Computed values

- OsBe2 in #194: r2SCAN meta-GGA total magnetic moment per atom 0.00 μB/atom
- LiAg2HS2 in #160: DFT (PBE) average volume per atom 18.2 Å^3/atom